Simulation summary

W in #223, Ir diffusing interstitially
functional: r2SCAN
remark: not checked against measurements; activation energies built on it missed their lab check
barrier to long-range 3D migration: 0.51 eV

NbSi2 in #180, Os diffusing interstitially
functional: PBEsol on r2SCAN geometries
remark: not checked against measurements
energy barrier for migration parallel to [001]: 1.74 eV
barrier to long-range 3D migration: 1.82 eV
solution energy at the highest saddle point, relative to bulk Os: 5.05 eV